Computed values

Within r2SCAN-D4/SMD//B3LYP-D4, the aqueous cleavage of the Si-O bond of Si-OH at a corner of the cage Si4O6, whose other corners bear H (a cluster model of SiO2) by HF2⁻ (with 3 extra explicit water molecules and 1 M etchant, via an associative route other than the lowest route identified) (remark: this method missed its lab check) is found to have an activation free energy at 25 °C (largest rise from the reactants or any earlier minimum) of 29.6 kJ mol⁻¹.
Within rev-vdW-DF2, the saddle-point geometry for C migrating into the ferromagnetic Ni(111) surface (C coverage 2.1 atoms/nm², between the most stable surface site and the most stable subsurface site up to 2.15 Å deep) is found to have a z(C) − z(top atoms of clean surface) of 0.06 angstrom, a d_min(C–Ni) of 1.70 angstrom, a partial charge on C from Bader analysis of -0.55 e and a Δm of the slab of -2.6 μ_B.
An N atom (in a molecule with no bond to the surface; bonded to H, N and C; accepting an H bond from O) of intact adsorbed tBuNHNH2 on α-cristobalite SiO2(101) with 4.9 single silanols per nm² (coverage 0.61 per nm²) was studied in r2SCAN on r2SCAN+rVV10 geometries, where its Q_Bader of N (ground state) equals -0.76 e, its N Bader charge (core-hole state, incl. hole charge) equals -0.85 e and its Bader electrons gained by the adsorbate upon core-hole creation (overestimates the charge transfer) equals 0.11.
vacancy-compensated Tm-doped Hf₀.₅Zr₀.₅O₂ in the antipolar Pbca structure, 18.8% Tm on cation sites, 4.69% V_O on O sites (fully relaxed, single Hf₁₃Zr₁₃Tm₆O₆₁ SQS) was studied in HSE06 on r2SCAN+rVV10 geometries (remark: not checked against measurements; the polar phase is strongly distorted; a more distorted form of the stress-free antipolar phase is lower; 4f levels left out), where its highest occupied level relative to that of the polar Pca2_1 phase, aligned at the anions equals 0.00 eV and its conduction-band offset relative to the polar Pca21 phase (anion-aligned) equals 0.39 eV.
Within transition-state theory on r2SCAN+rVV10 with PBEsol's prefactor, an isolated Ti adatom at a close-packed step edge of Nb(110) (remark: this method missed its lab check on barriers; functionals disagree on its spin; the slab's magnetism may be an artefact) is found to have a hop frequency per pathway on the terrace at 25 °C of 1.8e+10 s⁻¹ and a hop frequency per pathway on the terrace at 100 °C of 4.4e+10 s⁻¹.
An O atom (bonded to 1 In, 1 Ga and 1 Zn at 1.81 to 2.15 Å) in In-Ga-Zn oxide (amorphous, 1:1:2 metal atomic ratio) (quenched structure 7, no defects) was studied in r²SCAN (remark: such values missed their lab check; a learned potential made the glass), where its NQCC C_Q for ¹⁷O equals 4.44 MHz and its quadrupolar asymmetry parameter η_Q equals 0.49.
An In atom (bonded to 6 O; 3.91 Å from the defect) at interstitial H (charge -1; as H on metal; nearest metals In at 2.0 Å, In at 2.1 Å, In at 2.4 Å, In at 2.8 Å and In at 3.3 Å) in non-crystalline In₂O₃ was studied in r²SCAN (remark: not checked against measurements; a learned potential made the glass; usually not the lowest form at this charge; without the cell's charged background, about 0.2 eV higher per unit of positive charge; with the core hole its sign may differ), where its In 1s BE shift (initial state only) vs. mean In BE of the defect-free film equals 0.23 eV and its In 1s BE shift (initial state only, same atom, defective minus pristine) equals 0.00 eV.
Within HISS, an O vacancy near the interface of nitrided SiO2 on 4H-SiC(11-20) (layer: amorphous SiO₂, distance from interface 1: 4.6 Å, bonded atoms: 2 Si) (remark: one site in one model; shallow levels aren't counted) is found to have a q(E_F = E_VBM), 4H-SiC of 2 e and a most stable charge state when E_F lies at the CBM of 4H-SiC of 0.00 e.
Vacancy-assisted Mo migration in RhAl [#221] (replacing aluminum, with an aluminum-site vacancy as its partner) was studied in r²SCAN, where its Bader charge on Mo in the most stable configuration equals 0.74 e, its m_Mo, lowest-energy state equals 1.44 μ_B, its ground-state relaxation volume equals -0.6 Å³, its shortest Mo–Rh interatomic distance in the most stable configuration equals 2.60 angstrom and its shortest Mo–Al interatomic distance in the most stable configuration equals 2.95 angstrom.
the dissociation of adsorbed CHCCCH into adsorbed CHCCC and H on the Al/Ru-terminated RuAl(110) surface was studied in rev-vdW-DF2, where its r(C···H) of the scissile bond in the transition structure equals 1.52 angstrom, its ν_imag of the transition state (magnitude, slab frozen) equals 877 cm^-1, its net Bader charge of the adsorbate at the transition state equals -1.55 e and its ZPVE correction to the forward barrier height equals -0.15 eV.
SiH₂Br₂* dissociation to SiH₂Br* + Br* over Si-terminated HfSi(210) (lattice constants b < c < a) was studied in optB88-vdW//rev-vdW-DF2 (remark: not checked against measurements), where its reaction energy for separately adsorbed reactants and products equals -0.56 eV.
Interstitial Ta diffusion in Ni₃Si [#221] was studied in r²SCAN, where its q_Bader(Ta) at the transition state equals 1.28 e, its magnetic moment of Ta at the transition state equals 0 μ_B, its saddle-point relaxation volume equals 32.0 Å³, its d_min(Ta-Ni) at the TS equals 2.19 angstrom and its d_min(Ta-Si) at the TS equals 2.36 angstrom.
Within r2SCAN+rVV10, rock salt AlN with Zn on 4.17% of the cation sites and O on 4.17% of the anion sites (stress-free, one quasi-random Al46Zn2N46O2 cell) is found to have an effective coordination of O atoms of 5.6 and an average first-shell bond length of O of 2.063 angstrom.
gaseous SnCl2(NMe3) (name: dichloro(trimethylamine)tin) was studied in CCSD(T)//ωB97X-D3(BJ) (remark: not checked against measurements), where its vertical ionization energy equals 8.88 eV, its adiabatic ionization potential equals 8.39 eV, its adiabatic electron affinity (anion is a weakly bound complex of fragments) equals 0.60 eV and its VDE (fragmented anion, loosely held together) equals 1.90 eV.
the reaction RuCl2(CO)3* → RuCl(CO)3* + Cl* on Ru/Si-terminated CsCl-type RuSi(110) precovered with 6.2 CH3 per nm² (0.97 nm² cell) was studied in optB88-vdW//rev-vdW-DF2 (remark: the same calculation in rev-vdW-DF2 missed its lab check on clean surfaces' barriers; the barrier may be too high, as the path starts above the reactants' lowest state; the saddle has no imaginary mode on a rigid slab; the surface itself rearranges; the layer rearranges into a higher form than its reference, and a lower one may exist), where its TS energy vs. gas-phase reactant equals -0.70 eV and its change in transition-state energy from the clean surface, with both energies relative to the gas equals 2.11 eV.
Within r2SCAN with HSE06 band edges, interstitial Co in InAl3P4 [P-43m] (an ordered alloy) (remark: a lower state may be missing) is found to have a zero-phonon transition energy for hole capture by the q = 0 defect of 1.61 eV, a lattice relaxation energy for hole capture by the 0 charge state of 0.23 eV, an average phonon energy ⟨ħω⟩ for hole trapping at a defect of charge 0 of 36 meV, a lower bound on the HR factor for hole capture at charge 0 of 6.3, a ΔE_b (classical, nonradiative hole capture, q = 0) of 2.13 eV and a free-to-bound emission linewidth at room temperature (hole capture in charge state 0) of 0.27 eV.